DFT results

NaRhSi (P4/nmm)
functional: r²SCAN
volume: 18 Å³ per atom

Y11CuGa20O48 (C2)
functional: r²SCANh
volume: 12 Å³ per atom